Calculated properties

With PET-MAD corrected by r2SCAN, by classical dynamics, we obtain for Cu5SeS3 (R3m, rhombohedral) (element: Cu, temperature: 600, vacancies: 0) a log₁₀ of the 600 K Cu self-diffusivity D* (defect-free lattice, may be an upper limit) of -5.75 log₁₀ of cm²/s and a Cu diffusion activation energy Ea (pristine crystal, MD with a DFT-corrected MLIP) of 0.27 eV.
With r2SCAN+rVV10, we obtain for the (0001) surface of HfMo2O8 (P-31c) a specific surface energy of 0.25 J/m2.